Q: What does HSE06 ΔSCF on r2SCAN+rVV10 geometries give for an O atom (in C6H17HfN2O; bonded to H and Hf; accepting an H bond from O) of the adsorbed product of the step O-Hf(NEtMe)3* + H2O → O-Hf(NEtMe)2(OH)* + HNEtMe (earlier: Hf(NEtMe)4 binds at O-H and loses NEtMe as HNEtMe) on α-Al₂O₃ (0001) (hydroxylated, bridging OH: 15.3 nm⁻²) (coverage 0.73 per nm²) (remark: not checked against measurements; the product may have lower forms)?
A: The shift in O 1s core ionisation energy relative to oxygen attached to 2 H in H₂O gas is -4.83 eV.

Q: What does r2SCAN meta-GGA give for the 10 O atoms (those within 4 Å of the defect) at an O vacancy (charge +2; the missing O was bonded to 3 In and 1 Zn; nearest metals Zn at 1.9 Å, In at 2.1 Å, In at 2.4 Å, In at 2.9 Å and In at 3.3 Å) in In-Zn-O in the amorphous phase (In:Zn at. ratio 2:1) (remark: not checked against measurements; a learned potential made the glass; includes a lasting rearrangement of the glass; without the cell's charged background, about 0.2 eV higher per unit of positive charge)?
A: The average O 1s XPS binding-energy shift (initial-state approximation, referenced to the same atoms without the defect) is 0.26 eV.

Q: What does r2SCAN meta-GGA give for NiSi in Pnma (MnP-type structure, axes b < a < c, in tension along [010], other stresses relaxed) (remark: not well converged with the k-mesh, so an early peak may not be real)?
A: The true tensile stress σ at ε = 12.5% is 13.7 GPa, the true tensile stress σ at ε = 15% is 15.1 GPa, the true tensile stress σ at ε = 15.8% is 15.6 GPa, the true tensile stress σ at ε = 16.6% is 15.8 GPa, the true tensile stress σ at ε = 17.5% is 15.4 GPa and the true tensile stress σ at ε = 18.1% is 15.1 GPa.

Task: estimate the rev-vdW-DF2 result for the reaction SiH2N(C(CH3)(NCH3))(CH3)* → Me-amd* + SiH2* on Ni-terminated δ-Ni2Si(100) (axes b < a < c) (Me-amd: N,N'-dimethylacetamidinate) (remark: this method missed its lab check; no saddle was found on the path).
Answer: proposed-path barrier height above the adsorbed initial state 0.50 eV

Task: estimate the r2SCAN meta-GGA result for P interstitial migration in hexagonal La₂O₃ (path: the lowest for long-range travel within one plane, charge -1) (remark: not checked against measurements).
Answer: Em 1.13 eV, volume of migration, defined as +∂Em/∂p 0.5 Å^3, ∂Em/∂ε_biax in the (001) plane, tensile strain positive 134 meV/%, (∂Em/∂ε)_min over orientations, uniaxial stress along [100], tension positive -28 meV/% and (∂Em/∂ε)_max over orientations, uniaxial stress along [100], tension positive 132 meV/%

Task: estimate the ωB97M-V/SMD//B3LYP-D4 result for H₂PO₄⁻-mediated Si–N bond breaking in the Si(NH₂)₃-N(SiH₃)₂ cluster model of silicon nitride in water (3 further explicit waters, etchant at 1 mol/L, associative path) (remark: this method missed its lab check).
Answer: ΔGRC relative to isolated reactants (T = 25 °C) 13.0 kJ/mol, G_rel of the 1st TS (forming Si–O bond, 25 °C, zero at separated reactants) 38.5 kJ/mol, Gibbs free energy of the first intermediate (adduct) relative to the separated reactants at 25 °C -12.8 kJ/mol, Gibbs energy ΔG of transition state 2 (transfer of hydrogen) relative to the infinitely separated reactants at 25 °C 17.4 kJ/mol, G(INT2, adduct) − G(separated reactants) at 25 °C 12.1 kJ/mol and G_rel of the 3rd TS (Si-N bond-breaking step, T = 25 °C, zero at isolated reactants) 14.1 kJ/mol

Q: What does B2GP-PLYP-D3(BJ)//ωB97X-D3(BJ) give for the gas-phase dissociative ionization e⁻ + Ta(NtBu)(NEtMe)2 → Ta(NEtMe)2 + NtBu⁺ (rearranged) + 2 e⁻ (remark: not checked against measurements)?
A: The thermochemical threshold at 0 K is 12.15 eV.

Q: What does rev-vdW-DF2//r2SCAN+rVV10 give for the reaction RuCp2 → C10H9Ru* + H* (by C-H scission; RuCp2 = bis(cyclopentadienyl)ruthenium) at a full inhibitor layer of butylphosphonic acid (bound by BuPO3H2 → PC4H10O3* + ½ H2; 5.7 per nm²), less one molecule per cell, on clean Ru(0001) (1.57 nm² cell) (remark: not checked against measurements; an unconfirmed saddle; the reference layer relaxed to a lower form; the top may be a constrained point on the way into the layer)?
A: The transition-state energy relative to the separated reactants is 1.66 eV, the barrier height measured from the adsorbed state is 2.10 eV and the inhibitor-induced shift in transition-state energy (inhibited minus uninhibited surface, each at its best site) is 3.38 eV.

Task: estimate the LDA on r2SCAN+rVV10 geometries result for a polar o-phase (Pca21) ZrO₂ (001) film with 6 layers of metal ions and vacuum on both sides (polar axis c, bare, faces named by its polarization as cut) (remark: not checked against measurements; the film left that phase as it relaxed, and what it became depends on the search).
Answer: surface excess energy per unit area relative to the parent crystal, averaged over both sides 1.928 J/m², energy with respect to the bulk monoclinic (P21/c) phase 575.4 meV per cation and vacuum level offset ΔE_vac (positive polar face minus negative polar face) 0.00 eV

Q: What does LC-ωPBE-D3(BJ)/SMD//B3LYP-D4 give for the aqueous cleavage of the Si-H bond of SiH-H on an edge of a ten-atom cage cut from silicon and capped with H, as on a (100) face (a cluster model of silicon) by water (3 further explicit waters, in pure water, direct path with no adduct) (remark: this method missed its lab check)?
A: The ΔGRC relative to isolated reactants (T = 25 °C) is 18.5 kJ/mol, the ΔG(separated reactants → TS) at 25 °C for Si–H rupture accompanied by Si–O formation and 4 H transfers is 134.2 kJ/mol and the Gibbs free energy of the product complex relative to the separated reactants at 25 °C is -30.5 kJ/mol.

Q: What does r2SCAN+rVV10//rev-vdW-DF2 give for the bond-breaking step that turns adsorbed CH₃CH into adsorbed CH₃C plus hydrogen adatom on Al/Ni-terminated NiAl(110) (remark: not checked against measurements)?
A: The energy change of the surface reaction, each species adsorbed on its own is -0.44 eV.

Q: What does r2SCAN meta-GGA give for the Y–H complex (Y_Hf–Hᵢ) in baddeleyite-type HfO₂ (charge 0) (remark: such values missed their lab check, which had only other elements; the frozen core may make Hf's shifts 10 to 20% too large)?
A: The initial-state Hf 4f BE shift vs. pristine bulk (one atom, 2.8 Å from defect center) is 0.14 eV, the initial-state Hf 4f BE shift vs. pristine bulk (one atom, 3.1 Å from defect center) is 0.18 eV and the initial-state Hf 4f BE shift vs. pristine bulk (one atom, 4.0 Å from defect center) is 0.02 eV.

Q: What does r2SCAN ΔSCF on r2SCAN+rVV10 geometries give for a B atom (in BCl2; bonded to 2 Cl, and to N of the surface) of the adsorbed product of the step N-H* + BCl3 → N-BCl2* + HCl on β-Si3N4(0001) with 6.0 NH2 and 6.0 NH per nm² (coverage 0.67 per nm²) (remark: not checked against measurements; the product may have lower forms)?
A: The initial-state term of ΔEB(B 1s) relative to B attached to 3 Cl in BCl₃ gas is -2.46 eV.

Q: What does HSE06 on r2SCAN+rVV10 geometries give for polar orthorhombic HfO₂ (space group Pca2_1) with 3.12% of the cations replaced by Al and 1.56% of the anions replaced by F (stress-free, one quasi-random Hf31AlO63F cell, lowest unconstrained path found for polarization reversal in 32 formula units)?
A: The calculated E_gap (at the transition state) is 6.1 eV.

Task: estimate the r2SCAN meta-GGA result for a Zn atom (neighbours O at 1.94, 1.96 and 2.10 Å; nearest metal In at 2.94 Å; 4.8 Å from the defect) with the most spin in its sphere at an O vacancy holding one H (charge 0; as H on metal; the missing O was bonded to 1 In and 2 Zn; nearest metals Zn at 1.8 Å, In at 2.2 Å, Zn at 2.5 Å, Zn at 2.8 Å and Zn at 3.0 Å) in amorphous indium gallium zinc oxide with an atomic ratio of In:Ga:Zn = 1:3:6 (remark: a learned potential made the glass; it may ionize in a larger cell; this form is never the stable one in HSE06).
Answer: spin-up minus spin-down s-electron count in the atomic PAW sphere 0.070 electrons, p contribution to the atom's net spin in its projector augmented-wave (PAW) sphere 0.051 electrons and d component of the site-projected spin magnetisation (PAW sphere) -0.002 electrons

Task: estimate the optB88-vdW//rev-vdW-DF2 result for Mo(acac)3* decomposition to Mo(CH₃C(O)CC(CH₃)O)(acac)2* and H* over Mo(110) (acac: acetylacetonate) (remark: this method puts whole depositions too far uphill).
Answer: energy change of the surface reaction, each species adsorbed on its own -0.25 eV